Calculated properties

Formula & Space group & System & Functional & E_vac − E_VBM [eV] \\
\hline
Si & P21/m & (010) surface, 7.7 Å film, hydrogen-capped & r2SCAN+rVV10 & 5.28 \\